Simulation summary

Formula, Symmetry, Case, Method, Remark, D(E) averaged from about 0.2 eV below to about 0.2 eV above EF [states/eV per atom]
(100) AsSc3Te surface, "P2_1/m, no. 11", 12.8 Å slab, PBEsol, -, 1.034
AlHf2Ni4Zn, "P-3m1, no. 164", -, r2SCAN, -, 0.625
La2Ni, C2/m, -, TM, -, 1.198
SeV2, "P4/nmm, no. 129", -, LDA, -, 0.850
(10-10) CuGaLa surface, "P-62m, no. 189", 12.2 Å slab, r2SCAN+SOC, -, 0.715
(110) AuGeLa2 surface, "P4/mmm, no. 123", 7.7 Å slab, PBEsol, -, 0.892
Te2Zr, "P6_3mc, no. 186", "two-dimensional (2D) nanosheet, 2L", r2SCAN+D3(BJ), -, 0.248
CaY2Cu6, P6/mmm, "(10-10) surface, 18.8 Å film", HSE06, doubtful, 0.497